Simulation summary

HSE03 predicts that the (112̄0) surface of Pb₄SnS₄Te [R3m, #160] (6.3 Å film) (remark: doubtful: the cells may differ in a second way, such as a distortion that only some of them made, so their differences needn't come from the stated change) has an electron affinity of 3.80 eV. r2SCAN+D3(BJ) predicts that a neutral sulfur-site vacancy (site 2 of 3) in TaSnS₃Se [P3m1, #156] (24-atom cell, from the pure elements) has a formation energy of 2.06 eV. r²SCAN gives Cu₂AgInTiSe₄ [P4̄2m, #111] a volume of 25.3 Å³ per atom. HLE16 predicts that MgCdZn₄O₆ [C2/m, #12] has a computed smallest direct gap of 2.503 eV. r2SCAN+SOC gives the (11-20) surface of Zr2S [P-3m1] (10.6 Å film) a work function of 3.27 eV. r²SCAN gives the (112̄0) surface of Y₄PtZn₂Al [R3̄m, #166] (7.5 Å film) a density of states within about 0.2 eV of the Fermi level of 0.694 states/eV per atom. GGA-PBEsol gives Au₅GaSn₄ [P1, #1] a density of states within about 0.4 eV of the Fermi level of 0.382 states/eV per atom. HISS predicts that Y₃Sc₂AlN₆ [C2/m, #12] (remark: doubtful) has an electron effective mass of 0.30 electron masses. GGA-PBEsol gives a neutral Hf-on-Zr antisite in HfZr2TiSi8 [Amm2] (36-atom cell, from the pure elements) a formation energy of 0.29 eV. LDA gives the (1 1 0) surface of AgAl [P4/mmm, #123] (10.1 Å film) a work function of 4.61 eV. r²SCAN predicts that Pb₃SSeTe [C2/m, #12] (remark: doubtful) has an electron effective mass of 0.18 electron masses. HSE gives Sn substituting for Al (site 1 of 4) in GaAl2AsSb2 [P3m1] (1 in 16) a computed gap between filled and empty levels of 0.000 eV. GGA-PBEsol predicts that neutral platinum on the magnesium site in Mg₂Pt₄AlSi₃ [P4̄m2, #115] (40-atom cell) has a density of states within about 0.4 eV of the Fermi level of 0.379 states/eV per atom. vdW-DF3-opt2 predicts that C substituting for N (next to 1 Hf and 5 Zr) in Hf2Zr3NbN6 [P4mm] (8.33% C) has a density of states within about 0.4 eV of the Fermi level of 0.315 states/eV per atom. MACE-MPA-0 (machine-learned potential) gives CsKO [C2/m, #12] a shear modulus (Hill average) of 3.33 GPa, a Young's modulus (Hill average) of 8.88 GPa, a Poisson's ratio (Hill average) of 0.331, a longitudinal speed of sound in a polycrystal of 2.160 km/s, a transverse speed of sound in a polycrystal of 1.086 km/s and an elastic Debye temperature of 109.0 K. LDA predicts that As substituting for Si in ZrPd2Si2 [I4/mmm] (1 in 10) (remark: doubtful: it includes the strain energy of another functional's geometry) has a substitution energy of 0.79 eV. AM05 gives a lead-for-indium substitution (site 2 of 2) in TlInBr₃ [R3, #146] (1 in 6) (remark: doubtful: the moment doesn't fit the electron count, so bands are partly filled on this k-mesh) a net spin moment of the cell of 0.556 μB and a largest spin moment on one atom of 0.136 μB. MACE-MPA-0 (machine-learned potential) predicts that the (112̄0) surface of RuRh₂Pd [R3̄m, #166] (9.4 Å film) has a surface energy of 2.35 J/m². N12 gives the (10-10) surface of TiPo [P63/mmc] (12.9 Å film) (remark: doubtful: it includes the strain energy of another functional's geometry) a surface energy of 0.28 J/m². HSE predicts that Pd6AuSn [P-6m2] has a volume of 15.8 Å³ per atom. r2SCAN+D3(BJ) gives the (0 1 0) surface of Li₃OsO₄ [C2/m, #12] (4.3 Å film) (remark: not the ground state) a work function of 4.49 eV. PET-MAD-S 1.6 (machine-learned potential) gives a tin-for-bismuth substitution (8-fold site) in Ba₂ZnBi₂ [Cmc2₁, #36] (1 in 12) a substitution energy of 1.07 eV. WC predicts that Sc substituting for W in WP2 [C2/m] (25% Sc) (remark: doubtful: the average over energy may be far from the value at the Fermi level itself, and can even change the other way) has a density of states within about 0.4 eV of the Fermi level of 0.292 states/eV per atom. r2SCAN+SOC predicts that a neutral tungsten self-interstitial in TaWMoP₃ [R3, #146] (24-atom cell, from the pure elements) (remark: doubtful: it includes the strain energy of another functional's geometry) has a formation energy of 8.27 eV. HSEsol gives the (1 1 0) surface of MgZrIrAl [F4̄3m, #216] (4.5 Å film) (remark: doubtful: it includes the strain energy of another functional's geometry) a surface energy of 1.60 J/m². r2SCAN+D3(BJ)-ATM+SOC predicts that a chlorine-for-sulfur substitution (site 3 of 4) in ordered Hg₀.₄Zn₀.₆S₀.₈Se₀.₂ [Cm, #8] (1 in 20) (remark: doubtful: it includes the strain energy of another functional's geometry) has a substitution energy of 0.54 eV. r²SCAN gives a neutral hydrogen-site vacancy (site 2 of 3) in CsB₃H₈ [Cmcm, #63] (72-atom cell, from the pure elements) a formation energy of 1.30 eV. SevenNet-l3i5 (machine-learned potential) predicts that Cs₂Al₂P₂S [C2/m, #12] has a bulk modulus of 24 GPa. r²SCAN gives the (101̄1) surface of ω-Ti (15.9 Å film) a surface energy of 2.21 J/m². In experiments on Ti (P63/mmc), the mean surface energy is 1.7 J/m². HSE gives the (1 0 0) surface of Ca₃Cu₂Al₇ [C2/m, #12] (4.5 Å film) a computed band gap of 0.00 eV. HISS gives the (0 1 0) surface of Bi₂O₃ [Pbcn, #60] (5.2 Å film) an electron affinity of 1.60 eV. GGA-PBEsol gives a gold-for-aluminum substitution (site 1 of 2) in D022 TiAl₃ (1 in 27) a substitution energy of 0.59 eV.